First-principles data

Ti (P63/mmc), free-standing 0.59 nm diameter [10-10] nanowire, 8 atoms per repeat, 300 K, current along the wire / PBEsol on rescaled r2SCAN geometries (remark: not checked against measurements; partly reconstructed from the ideal cut) / ballistic conductance (Fermi level shifted by -0.2 eV) 3.22 G₀ / ballistic conductance (Fermi level shifted by -0.1 eV) 2.40 G₀ / ballistic conductance (Fermi level shifted by +0.1 eV) 1.18 G₀ / ballistic conductance (Fermi level shifted by +0.2 eV) 1.18 G₀
NbSi2 (P6222), free-standing 0.82 nm diameter [10-10] nanowire, 30 atoms per repeat, as Nb10Si20, 300 K, current along the wire / PBEsol on rescaled r2SCAN geometries (remark: not checked against measurements; its moments gain little, and may vanish with more k-points) / ballistic conductance 3.58 G₀ / ballistic conductance per cross-sectional area 0.530 ×10¹⁵ S/m² / ratio to the bulk's ballistic conductance per area 1.52 / ratio to the bulk's conductivity (at the same constant relaxation time) 1.48 / share of the ballistic conductance in the majority spin channel 50 %
osmium monosilicide (OsSi) (Pm$\bar{3}$m, No. 221), suspended 0.57 nm diameter [100]-oriented nanowire, longitudinal transport at 300 K, one 6-atom Os$_{3}$Si$_{3}$ unit per period / RPBE on rescaled r2SCAN geometries (remark: not checked against measurements; functionals differ widely on its moments; its moments gain little, and may vanish with more k-points; very sensitive to the Fermi level) / ballistic conductance 3.21 G₀ / ballistic conductance per cross-sectional area 0.939 ×10¹⁵ S/m² / ratio to the bulk's ballistic conductance per area 2.06 / ratio to the bulk's conductivity (at the same constant relaxation time) 0.807 / share of the ballistic conductance in the majority spin channel 64 %
Al$_{3}$Hf (I4/mmm, No. 139), suspended 1.49 nm diameter [100]-oriented nanowire, Al3Ti-type (D022), 40 atoms per axial period, composition Al$_{30}$Hf$_{10}$, 300 K, transport along the wire / RPBE on rescaled r2SCAN geometries (remark: not checked against measurements; partly reconstructed from the ideal cut; functionals differ widely on its moments) / ballistic conductance (Fermi level shifted by -0.2 eV) 6.75 G₀ / ballistic conductance (Fermi level shifted by -0.1 eV) 6.10 G₀ / ballistic conductance (Fermi level shifted by +0.1 eV) 6.86 G₀ / ballistic conductance (Fermi level shifted by +0.2 eV) 6.82 G₀
Ni (Fm-3m), free-standing 1 nm diameter [100] nanowire, 26 atoms per repeat, 300 K, current along the wire / GGA-PBEsol (remark: not checked against measurements; a lower magnetic state may have been missed) / ballistic conductance (Fermi level shifted by -0.2 eV) 12.0 G₀ / ballistic conductance (Fermi level shifted by -0.1 eV) 11.7 G₀ / ballistic conductance (Fermi level shifted by +0.1 eV) 12.0 G₀ / ballistic conductance (Fermi level shifted by +0.2 eV) 11.9 G₀
tantalum mononitride (TaN) (Fm$\bar{3}$m, No. 225), suspended 0.43 nm diameter [100]-oriented nanowire, longitudinal transport at 300 K, one 6-atom Ta$_{3}$N$_{3}$ unit per period / r²SCAN (remark: not checked against measurements) / ballistic conductance (Fermi level shifted by -0.2 eV) 2.96 G₀ / ballistic conductance (Fermi level shifted by -0.1 eV) 2.92 G₀ / ballistic conductance (Fermi level shifted by +0.1 eV) 2.00 G₀ / ballistic conductance (Fermi level shifted by +0.2 eV) 2.00 G₀